First-principles data

- clean Si(001)-(2×1) under +1.5% biaxial strain, reaction Bi (adatom) + Si (top layer) → Bi (top layer) + Si (adatom) (incorporation of an adatom), cell cross-section 2.44 nm² parallel to the surface: r2SCAN+rVV10 (remark: not checked against measurements; includes a change in the dimers' buckling and spins; includes a rearrangement of the surface) E_incorp (negative if energetically favourable) -0.16 eV
- clean Si(001)-2x1, reaction Pb (adatom) + Si (top layer) → Pb (top layer) + Si (adatom) (incorporation of an adatom), cell cross-section 2.36 nm² parallel to the surface: RPBE//r2SCAN+rVV10 (remark: not checked against measurements) E_incorp (negative if energetically favourable) 0.35 eV
- clean Si(001)-(2×1) under +1.5% biaxial strain, reaction S (adatom) + Si (top layer) → S (top layer) + Si (adatom) (incorporation of an adatom), cell cross-section 2.44 nm² parallel to the surface: RPBE//r2SCAN+rVV10 (remark: not checked against measurements) E_incorp (negative if energetically favourable) 0.82 eV
- clean Si(001)-(2×1) under −1.5% biaxial strain, reaction Ge (adatom) + Si (top layer) → Ge (top layer) + Si (adatom) (incorporation of an adatom), cell cross-section 2.29 nm² parallel to the surface: HSE06-D3(BJ)//r2SCAN+rVV10 (remark: not checked against measurements) E_incorp (negative if energetically favourable) 0.05 eV
- clean Si(001)-2×1, strained by +3.0% in its plane, reaction Sb (adatom) + Si (top layer) → Sb (top layer) + Si (adatom) (incorporation of an adatom), calculated in a cell of 2.51 square nanometers: r2SCAN+rVV10 (remark: not checked against measurements; a bare dimer is flat rather than buckled in some state; on this stretched face a flat dimer may be lower) incorporation energy (negative if favourable) -0.28 eV
- clean Si(001)-(2×1) under −1.5% biaxial strain, reaction C (adatom) + Si (top layer) → C (top layer) + Si (adatom) (incorporation of an adatom), cell cross-section 2.29 nm² parallel to the surface: rev-vdW-DF2//r2SCAN+rVV10 (remark: not checked against measurements) E_incorp (negative if energetically favourable) -0.67 eV
- clean Ge(001)-2x1, reaction Se (adatom) + Ge (top layer) → Se (top layer) + Ge (adatom) (incorporation of an adatom), cell cross-section 2.56 nm² parallel to the surface: rev-vdW-DF2//r2SCAN+rVV10 (remark: not checked against measurements) E_incorp (negative if energetically favourable) -0.28 eV
- clean Si(001)-2×1, with its top layer of Ge, reaction P (adatom) + Ge (top layer) → P (top layer) + Ge (adatom) (incorporation of an adatom), 2.36 nm² cell: r2SCAN+rVV10 (remark: not checked against measurements) E_incorp (negative if energetically favourable) -0.56 eV
- clean InP(110) surface, reaction Si (adatom) + In (top layer) → Si (top layer) + In (adatom) (incorporation of an adatom), cell cross-section 1.47 nm² parallel to the surface: r2SCAN+rVV10 (remark: not checked against measurements) E_incorp (negative if energetically favourable) -1.25 eV
- clean GaN(112̄0) surface, reaction Be (adatom) + Ga (top layer) → Be (top layer) + Ga (adatom) (incorporation of an adatom), cell cross-section 1.14 nm² parallel to the surface: rev-vdW-DF2//r2SCAN+rVV10 (remark: not checked against measurements) E_incorp (negative if energetically favourable) -2.02 eV
- clean Si(001)-2x1, reaction P (adatom) + Si (top layer) → P (top layer) + Si (adatom) (incorporation of an adatom), cell cross-section 2.36 nm² parallel to the surface: r2SCAN+rVV10 (remark: not checked against measurements) E_incorp (negative if energetically favourable) -0.40 eV
- clean AlN(112̄0) surface, reaction Sc (adatom) + Al (top layer) → Sc (top layer) + Al (adatom) (incorporation of an adatom), cell cross-section 1.07 nm² parallel to the surface: HSE06-D3(BJ)//r2SCAN+rVV10 (remark: not checked against measurements; includes a rearrangement of the surface) E_incorp (negative if energetically favourable) -1.32 eV
- clean Ge(001)-2x1, reaction In (adatom) + Ge (top layer) → In (top layer) + Ge (adatom) (incorporation of an adatom), cell cross-section 2.56 nm² parallel to the surface: HSE06-D3(BJ)//r2SCAN+rVV10 (remark: not checked against measurements) E_incorp (negative if energetically favourable) 0.29 eV
- clean Si(001)-2×1, with its top layer of Ge, reaction Pb (adatom) + Ge (top layer) → Pb (top layer) + Ge (adatom) (incorporation of an adatom), 2.36 nm² cell: RPBE//r2SCAN+rVV10 (remark: not checked against measurements) incorporation energy (negative if favourable) 0.36 eV
- clean AlN(112̄0) surface, reaction Ge (adatom) + Al (top layer) → Ge (top layer) + Al (adatom) (incorporation of an adatom), cell cross-section 1.07 nm² parallel to the surface: ωB97M-V//r2SCAN+rVV10 (remark: not checked against measurements) E_incorp (negative if energetically favourable) 1.20 eV
- clean InN(101̄0) surface, reaction Zn (adatom) + In (top layer) → Zn (top layer) + In (adatom) (incorporation of an adatom), cell cross-section 1.61 nm² parallel to the surface: HSE06-D3(BJ)//r2SCAN+rVV10 (remark: not checked against measurements) E_incorp (negative if energetically favourable) -0.65 eV
- clean GaN(112̄0) surface, reaction Al (adatom) + Ga (top layer) → Al (top layer) + Ga (adatom) (incorporation of an adatom), cell cross-section 1.14 nm² parallel to the surface: RPBE//r2SCAN+rVV10 (remark: not checked against measurements; includes a rearrangement of the surface) E_incorp (negative if energetically favourable) -1.70 eV
- clean Si(001)-(2×1) under −3.0% biaxial strain, reaction Al (adatom) + Si (top layer) → Al (top layer) + Si (adatom) (incorporation of an adatom), cell cross-section 2.22 nm² parallel to the surface: RPBE//r2SCAN+rVV10 (remark: not checked against measurements; includes a rearrangement of the surface) E_incorp (negative if energetically favourable) 0.04 eV
- clean Si(001)-2×1, reaction In (adatom) + Si (top layer) → In (top layer) + Si (adatom) (incorporation of an adatom), 2.36 nm² cell: HSE06-D3(BJ)//r2SCAN+rVV10 (remark: not checked against measurements; includes a change in the dimers' buckling and spins; includes a rearrangement of the surface) E_incorp (negative if energetically favourable) 0.59 eV
- clean Si(001)-(2×1) under −3.0% biaxial strain, reaction Sn (adatom) + Si (top layer) → Sn (top layer) + Si (adatom) (incorporation of an adatom), cell cross-section 2.22 nm² parallel to the surface: HSE06-D3(BJ)//r2SCAN+rVV10 (remark: not checked against measurements) E_incorp (negative if energetically favourable) 0.30 eV
- clean InP(110) surface, reaction Sb (adatom) + P (top layer) → Sb (top layer) + P (adatom) (incorporation of an adatom), calculated in a cell of 1.47 square nanometers: HSE06-D3(BJ)//r2SCAN+rVV10 (remark: not checked against measurements; includes a rearrangement of the surface) incorporation energy (negative if favourable) 0.32 eV
- clean Si(001)-(2×1) under −1.5% biaxial strain, reaction N (adatom) + Si (top layer) → N (top layer) + Si (adatom) (incorporation of an adatom), cell cross-section 2.29 nm² parallel to the surface: rev-vdW-DF2//r2SCAN+rVV10 (remark: not checked against measurements) E_incorp (negative if energetically favourable) -0.61 eV
- clean InN(11-20), reaction Ge (adatom) + In (top layer) → Ge (top layer) + In (adatom) (incorporation of an adatom), 1.40 nm² cell: HSE06-D3(BJ)//r2SCAN+rVV10 (remark: not checked against measurements) E_incorp (negative if energetically favourable) -1.66 eV